| compound | space group | case | functional | remark | result |
|---|---|---|---|---|---|
| HfNb2Si2 | P4/mbm, tetragonal | - | DFT (PBEsol) | - | lowest zone-center optical phonon frequency (negative if imaginary) 87.19 cm^-1 |
| LaRh4Sc5 | P4/mmm, tetragonal | (101) slab, thickness t = 12.6 Å | DFT (r2SCAN) | - | mean nearest-neighbour (NN) spacing 2.724 Å; film thickness measured between the outermost atomic centers 11.59 Å; shortest interatomic distance d_min 2.491 Å |
| In7GaSe4S4 | P1 | Te substituting for Se (site 1 of 4), 1 in 8 | HISS | - | calculated widest DOS gap near the Fermi level E_F 1.746 eV; calculated E_gap (HOMO-LUMO) 1.746 eV |
| ordered Mg0.25Cd0.625Zn0.125S | Cm, monoclinic | point defect Zn_Cd× (site 1 of 5), 32-atom host supercell, chemical potentials taken from the elemental phases | DFT (r2SCAN) | - | formation enthalpy -0.20 eV |
| Al3Cu3Pt4 | P1, triclinic | point defect v_Cu× (next to 2 Al, 4 Cu and 5 Pt), 30-atom supercell | DFT (r2SCAN) | - | average outward displacement of the defect's nearest neighbors -0.001 Å; largest displacement of a host atom 0.072 Å |
| HfSi2Ta3 | Fmm2, orthorhombic | (110) slab, thickness t = 8.8 Å | AM05 | doubtful: it includes the strain energy of another functional's geometry | surface energy σ 2.71 J m-2 |
| C3La2MoW | Cm, monoclinic | point defect B_C (next to 1 Mo and 1 W), doped with 6.67% boron | optPBE-vdW | - | density of states N(E) averaged over approximately E_F ± 0.4 eV 0.516 states/eV per atom |
| AgCo2Ni | I4/mmm, tetragonal | (100) slab, thickness t = 5.4 Å | PET-OMat-S (machine-learned potential) | - | surface energy σ 1.78 J m-2 |
| As2GeTe4 | Cm, monoclinic | - | rev-vdW-DF2 | - | volume per atom 28.0 Å3/atom |
| Al5NbNiRu5 | I-4m2, tetragonal | point defect v_Al× (site 3 of 3), 24-atom host supercell, chemical potentials taken from the elemental phases | hybrid DFT (HSE06) | doubtful: it includes the strain energy of another functional's geometry | formation enthalpy 5.05 eV |
| Na4InBr5 | I4/m | (100) surface, 4.8 Å film | DFT (PBEsol) | - | IP 4.45 eV |
| AuS2Sc4Se | P2/m, monoclinic | point defect v_Se×, 32-atom supercell | mBEEF | - | density of states N(E) averaged over approximately E_F ± 0.4 eV 0.569 states/eV per atom |